Computed values

In₃Ga₂P₃As₂(1 0 0) slab in Imm2, orthorhombic, 4.1 Å film by DFT-PBE => surface formation energy 0.43 J m⁻²
MoPt2 in Immm, (001) surface, 16.7 Å film by SevenNet-l3i5 (machine-learned potential) => surface formation energy 2.03 J m⁻²
ordered Hf₀.₅Zr₀.₅(11-20) slab in P-6m2, hexagonal, 6.3 Å film by WC (remark: doubtful: it includes the strain energy of another functional's geometry) => surface formation energy 1.91 J m⁻²
chromium diantimonide (CrSb₂) in Pnnm, orthorhombic, (0 0 1)-oriented surface, 7.9 Å film by DFT-PBEsol => surface formation energy 0.99 J m⁻²
FeTeS(1 0 0) slab in Pmn2₁, orthorhombic, 9.0 Å film by optB86b-vdW (remark: doubtful: it includes the strain energy of another functional's geometry) => surface formation energy 1.28 J m⁻²
TaNbCS(0 1 0) slab in Imm2, orthorhombic, 9.5 Å film by DFT-PBEsol => surface formation energy 2.63 J m⁻²
Ti5C2N3 in C2/m, (100) surface, 10.1 Å film by PET-MAD-S 1.6 (machine-learned potential) => surface formation energy 2.11 J m⁻²
α-alumina(10-11) slab, 7.9 Å film by rigid-ion Morse (force field) => surface formation energy 3.14 J m⁻²; vs measured: Al2O3 (R-3c): mean surface energy = 1 J/m² (from equilibrium with liquid nickel, sessile drop)